DFT-r2SCAN predicts that MoRuP2 in P63/mmc has an electric field gradient V_zz at Mo of -2.13 ×10²¹ V/m², a Mo quadrupolar asymmetry parameter η_Q of 0.00, an abs(C_Q) for Mo of 1.13 MHz, a position of the highest-frequency peak in the molybdenum NQR spectrum of 0.340 MHz, an electric field gradient V_zz at Ru of 1.45 ×10²¹ V/m² and a Ru quadrupolar asymmetry parameter η_Q of 0.00.